Calculated properties

1. Zr6CN5 (space group P2/m), neutral C-on-N antisite (site 2 of 3), 24-atom cell: PBEsol N(E) within ~0.4 eV of EF 0.266 states/eV per atom
2. C2SiTi (space group P3m1, trigonal), arsenic atom occupying a carbon lattice site (next to 1 Si and 3 Ti), under -1.5% of biaxial strain in the (0001) plane (on the ordered crystal's own axes), 1 in 16: revTPSS (remark: doubtful: it includes the strain energy of another functional's geometry) ΔE_sub 2.2 eV
3. platinum dibismuthide (space group P31m, trigonal), neutral bismuth vacancy (site 3 of 3), 27-atom cell: r²SCAN mean outward relaxation of the nearest neighbours around the defect 0.100 angstrom, largest atomic shift in the host crystal 0.173 angstrom
4. Se6Sn2Ti (space group R-3, rhombohedral), 2D sheet, 2 layers: PBE work function 5.8 eV
5. CGe3Si4 (space group P-43m, cubic), neutral germanium vacancy, 32-atom cell: PBE mean outward relaxation of the nearest neighbours around the defect -0.414 angstrom, largest atomic shift in the host crystal 0.467 angstrom
6. Si5C3Ge2 (space group Cm): PBEsol (remark: doubtful: it relaxed to a cell whose proportions differ from the given one's by over 8%) atomic volume 14 Å³/atom
7. open-framework silicon (Si24), phosphorus substitutional (site 1 of 3), 1 in 36: rSCAN calculated gap between the highest occupied and lowest unoccupied levels 0.000 eV
8. CdMgO3Zn (space group P3m1, trigonal), aluminum atom occupying a zinc lattice site, 1 in 4: PBE (remark: doubtful) ΔE_sub -2.6 eV